Computed values

| Crystal | Space group | Case | Method | Remark | Result |
|---|---|---|---|---|---|
| adsorbed P atom on γ-TiAl(110) with Al termination | - | - | rev-vdW-DF2 | - | shortest adsorbate-to-substrate P–Al bond distance 2.36 Å; shortest adsorbate-to-substrate P–Ti bond distance 2.56 Å |
| Al atom occupying an Cu site in amorphous Cu50Zr50 | - | averaged over sites | RPBE on r²SCAN geometries | not checked against measurements; a learned potential made the glass; only 1 site gave a value; sites were chosen for an easy hop of the host's atom | binding energy of the solute–V_Cu pair at neighbouring sites (positive = bound) 0.01 eV |
| amorphous gallium zinc oxide with an atomic Ga:Zn ratio of 1:1 | - | O atom (bonded to 2 Ga and 2 Zn; to 2 Ga and 1 Zn without the defect; 3.12 Å from the defect) at an O vacancy (charge 0; the missing O was bonded to 2 Ga and 1 Zn; nearest metals Zn at 1.6 Å, Ga at 1.6 Å, Ga at 2.7 Å, Zn at 3.7 Å and Ga at 3.7 Å) | LAK on r²SCAN geometries | such values missed their lab check; a learned potential made the glass | ¹⁷O NMR quadrupolar coupling parameter C_Q 5.07 MHz |
| amorphous HfO2 with 6.7 OH per nm² | - | HfI4 adsorbed on a full inhibitor layer of aniline (bound by aniline + OH* → C6H6N* + H2O; 4.2 per nm²), 1.19 nm² cell | transition-state theory on r²SCAN+rVV10 | not checked against measurements; one patch of a glass that a learned potential made; with estimated vibrations | lg(k_des/s⁻¹), molecular desorption, T = 150 °C 12.2 |
| vanadium disilicide (VSi2) | P6222 | substrate-free layer, 0.21 nm thick, parallel to the (0001) plane, 1 monolayer, 300 K, transport along [11-20] | RPBE on rescaled r²SCAN geometries | not checked against measurements | Sharvin conductance per width G_Sh/W at a Fermi-level offset of -0.2 eV 4.69 G₀/nm; Sharvin conductance per width G_Sh/W at a Fermi-level offset of -0.1 eV 3.73 G₀/nm; Sharvin conductance per width G_Sh/W at a Fermi-level offset of +0.1 eV 3.27 G₀/nm; Sharvin conductance per width G_Sh/W at a Fermi-level offset of +0.2 eV 3.44 G₀/nm |
| MeOH adsorbed on bare monoclinic WO3(001) | - | not dissociated, surface concentration 0.92E14 cm-2 | r²SCAN+rVV10 | - | Bader charge on the adsorbate (net, positive for electron loss) 0.08 e; vacuum-level change caused by the adsorbate -0.62 eV |
| Si-C cleavage by OH⁻(aq) in Si(OH)3-CH2SiH3 (cluster model for SiC or SiCO) | - | 1 M etchant, 2 more waters treated explicitly, associative channel | DLPNO-CCSD(T)/CBS//B3LYP-D4 plus ωB97M-V/SMD solvation | this method missed its lab check | largest free energy barrier at 25 °C measured from the reactants or any preceding minimum 97.3 kJ mol⁻¹; decadic logarithm of the Eyring–Polanyi rate per bond in s⁻¹ at 25 °C with etchant at 1 mol dm⁻³ -4.3 |
| anatase TiO2 with 1 Zn for Ti and 1 O vacancy in 8 formula units | - | lowest arrangement found, stress-free, space group Cm | r²SCAN+rVV10 | not checked against measurements | average bond length at the Ti sites 1.915 Å; CN_eff(Ti) 5.4; average bond length at the Zn sites 2.005 Å; CN_eff(Zn) 4.4 |
| gas-phase reaction WO2(NEt2)2 → WO2(NEt2) + NEt2 | - | - | a collision-limit estimate on ωB97M(2)//PBE0-D3(BJ) | not checked against measurements | upper-limit estimate of log10(k_∞ / s⁻¹) at T = 200 °C -20.6; upper-limit estimate of log10(k_∞ / s⁻¹) at T = 300 °C -13.4; upper-limit estimate of log10(k_∞ / s⁻¹) at T = 400 °C -8.3 |
| orthorhombic Pca2₁ Hf0.25Zr0.75O2 | - | stress-free, one Zr24Hf8O64 SQS, homogeneous ferroelectric reversal, oxygen shifting across the cation planes via the Pbcm phase | r²SCAN+rVV10 | not checked against measurements | polarization switching barrier 138.6 meV per formula unit; spontaneous polarization P_s (half the switched charge along c) 66.9 μC/cm² |
| wurtzite-structure Al0.83Sc0.17N with 16.7% of its cation sites occupied by Ga | - | zero external stress, random alloy modelled by one Al32Sc8Ga8N48 SQS | r²SCAN+rVV10 | - | average Z*_Born(Al) for directions perpendicular to c 2.59 e; average Born effective charge of Al along the c axis 2.71 e; average Z*_Born(Ga) for directions perpendicular to c 2.60 e; average Born effective charge of Ga along the c axis 2.76 e; average Z*_Born(Sc) for directions perpendicular to c 3.00 e; average Born effective charge of Sc along the c axis 3.26 e |
| reaction Ir(MeCp)(chd)(g) + 9/4 (CH3)3CNH2(g) → Ir(s) + 75/8 C2H4(g) + 9/4 HCN(g) | - | chd: 1,3-cyclohexadiene | ωB97M-V with measured sublimation enthalpies | this method missed its lab check | reaction enthalpy at 298 K 9.11 eV |
| low-density amorphous InGaZnO4 (5.53 g/cm³) | - | 96 O atoms, quenched, defect-free, sample ID 5 | r²SCAN | such values missed their lab check; a learned potential made the glass | absolute oxygen-17 quadrupolar coupling C_Q averaged over all oxygen atoms 3.77 MHz; site-averaged magnitude of the ¹⁷O NMR quadrupolar coupling C_Q (50 sites with 3 metal atoms in the first coordination shell) 4.78 MHz; site-averaged magnitude of the ¹⁷O NMR quadrupolar coupling C_Q (45 sites with 4 metal atoms in the first coordination shell) 2.58 MHz |
| monoclinic (P21/c) HfO2 with Sc on 6.25% of the cation sites and compensating vacancies on 1.56% of the O sites | - | stress-free, one quasi-random Hf30Sc2O63 cell | LDA | not checked against measurements | pseudocubic short-axis length 5.055 Å; b_pc (a_pc ≤ b_pc ≤ c_pc) 5.133 Å; largest of the three pseudocubic cell lengths 5.216 Å |
| gas-phase ion-pair formation e⁻ + BMe2(OtBu) → BMe(OtBu)⁺ + CH3⁻ + e⁻ | - | - | ωB97M-V//ωB97X-D3(BJ) | not checked against measurements | thermochemical threshold at 0 K 9.38 eV |
| the reaction TiCpCl3* → Ti(cyclo[CCHCHCHCH])Cl3* + H* on Si-terminated TiSi(210) (axes b < c < a) | - | - | harmonic transition-state theory on optB88-vdW//rev-vdW-DF2 | the same calculation in rev-vdW-DF2 missed its lab check on barriers; the barrier may be too low, as DFT didn't follow the whole path | log10 of the forward rate constant in s⁻¹ at 200 °C 1.8; log10 of the forward rate constant in s⁻¹ at 300 °C 3.7; log10 of the forward rate constant in s⁻¹ at 400 °C 5.1; common logarithm of the reaction probability per molecule striking the surface from the gas at 300 °C 0.0 |
| single gas-phase pair of neutral B and Hg atoms | - | CM-frame energies, classical scattering off the repulsive wall of the lowest electronic state found | scalar-relativistic r²SCAN | not checked against measurements | σ_MT(E = 100 eV) 2.74 Å²; σ_MT(E = 300 eV) 1.60 Å²; σ_MT(E = 1000 eV) 0.773 Å²; σ_MT(E = 3000 eV) 0.349 Å² |
| gaseous Co(OAc)2 | - | - | ωB97M-V//PBE0-D3(BJ) | - | ground-state spin multiplicity (2S+1) 4 |
| aqueous-phase reaction between H2O and Ge(SiH3)4 forming Ge(OH)(SiH3)3 and SiH4 | - | 1 molar in pure water, molecules treated as undissociated, explicit solvent omitted | ωB97M-V/SMD//B3LYP-D4 | checked against only a few measurements | reaction Gibbs energy Δ_rG at 25 °C 16.4 kJ mol⁻¹; ΔE_elec of reaction 36.0 kJ mol⁻¹ |
| *CH2NC(CH3)NC + *O → *CHNC(CH3)NC + *OH on Co(0001) | - | - | harmonic transition-state theory on optB88-vdW//rev-vdW-DF2 | the same calculation in rev-vdW-DF2 missed its lab check on barriers | log₁₀(k_1/s⁻¹), forward step, per site with θ = 1 for each adsorbed reactant, T = 200 °C 2.8; log₁₀(k_1/s⁻¹), forward step, per site with θ = 1 for each adsorbed reactant, T = 300 °C 4.7; log₁₀(k_1/s⁻¹), forward step, per site with θ = 1 for each adsorbed reactant, T = 400 °C 6.0; log₁₀(k_−1/s⁻¹), reverse step, per site with θ = 1 for each reacting adsorbate, T = 300 °C 5.0 |
| gaseous ZnPh2 | - | name: diphenylzinc | ωB97M-V without VV10//ωB97X-D3(BJ) | - | permanent dipole moment (PDM) 0.00 D |
| water-induced Ge–Si bond scission in aqueous Ge(SiH3)2F-SiH3 (a molecular model of SiGe) | - | microsolvated by 3 additional waters, in pure water, direct adduct-free channel, not the lowest channel located | PBE0-D3(BJ)/SMD//B3LYP-D4 | this method missed its lab check; ωB97M-V's barriers for Ge and SiGe are far above those from measured etch rates | largest free energy barrier at 25 °C measured from the reactants or any preceding minimum 166.2 kJ mol⁻¹ |
| Ta,N-codoped monoclinic ZrO2 (P21/c) with Ta on 12.5% of cation sites and N on 6.25% of anion sites | - | zero external stress, random alloy modelled by one Zr28Ta4O60N4 SQS | LDA | not checked against measurements | calculated energy band gap (counting any defect levels) 2.99 eV |
| glassy Zn2SiO4 | - | reaction Si-O + HF → Si-F + H-O of one molecule with one Si-O bond, one site chosen for a low-lying TS, bond length 1.6 Å, attacked Si neighbors: 4 O, leaving O neighbors: 1 Si + 1 Zn, Si–O–Zn angle: 109° | r²SCAN+rVV10 | barely checked against measurements; a learned potential made the glass; other bonds change too; probably about 0.2 eV too low, to judge by coupled cluster on molecules; the search is unsure in glasses with a metal; a higher saddle may lie on the way | reaction barrier measured from the free molecule and the empty glass -0.63 eV |
| short-circuited Pd(111)/HfO2(001)/Pd(111) capacitor with a polar Pca2_1 film | - | 8 cation layers thick, fcc Pd strained to match the film, abrupt interfaces, single domain, polarization referenced to cubic fluorite | LDA on r²SCAN+rVV10 geometries | not checked against measurements; the electrode is strained by up to 5.3%; an electrode reconstructed | out-of-plane internal field E_int in the film (positive if parallel to the polarization) 2.1 MV/cm |
| Au | Fm-3m | Rh on Au's site | PBEsol + defect scattering theory | - | residual resistivity per atomic percent in the dilute limit 2.59 μΩ cm per at.% |
| OH-covered Cu2O(100) (5.6 bridging OH per nm²), a model for native Cu oxide | - | reaction C2H5O* + H2 → EtOH + H* at a full inhibitor layer of ethanol (bound by EtOH + OH* → C2H5O* + H2O; 5.6 per nm²), 1.43 nm² periodic slab model | r²SCAN+rVV10 | - | product-state length of the newly formed H–Cu bond 1.57 Å |
| oxygen vacancy complexed with hydrogen in the vicinity of the interface of amorphous Al2O3 with bixbyite-type In2O3(001) | - | 4.7 Å deep in bixbyite-phase In2O3, relative to interface 1 | HISS | one site in one model; a metastable level in HSE06; the passivant doesn't stay bonded at the defect; its depth differs with its charge; the same calculation in HSE06 missed its lab check | charge-transition level (+3/+2) above the valence band edge of bixbyite In2O3 3.51 eV |
| gas-phase dissociative ionization e⁻ + TeMe(CF3) → Te(CF3)⁺ + CH3 + 2 e⁻ | - | - | PBE0-D3(BJ)//ωB97X-D3(BJ) | not checked against measurements | thermochemical threshold at 0 K 11.51 eV |
| amorphous SiO2 with 4.1 OH per nm² | - | etch step (*O)3SiF + HF(g) + HF(g) → (*O)2SiF2 + *OH + HF(g) (HF breaking the Si-O back bond, with a second HF as the proton's relay), at a site where one Si atom starts bonded to F at 1.59, O at 1.60, O at 1.62, O at 1.63 Å, 1.45 nm² cell | r²SCAN+rVV10 | one patch of a glass that a learned potential made; one site of one small amorphous model; the reference surface relaxed to a lower form; the surface is metastable, as it has a lower form | Si-F distance of the newly formed bond in the product 1.58 Å; O-H distance of the newly formed bond in the product 0.96 Å |
| gas-phase reaction Ru(CO)4(thf) → Ru(CO)3(thf) + CO | - | thf: tetrahydrofuran | a collision-limit estimate on PBE0-D3(BJ) | not checked against measurements | upper-limit estimate of log10(k_∞ / s⁻¹) at T = 200 °C 5.2; upper-limit estimate of log10(k_∞ / s⁻¹) at T = 300 °C 7.4; upper-limit estimate of log10(k_∞ / s⁻¹) at T = 400 °C 8.9 |
| V3GeC | Cmcm | relaxed using the r2SCAN functional, a the shortest axis and b the longest | r²SCAN | - | areal ballistic conductance for transport normal to the (111) plane 0.439 ×10¹⁵ S/m² |